Computed values

r2SCAN+rVV10 gives NdZn(110) [Pm-3m] with a Nd(0001) [P63/mmc] overlayer an interface separation energy of 1.95 J m-2, a shortest interatomic distance across the interface of 2.98 angstrom and a work function difference (Nd minus NdZn) of 0.05 eV.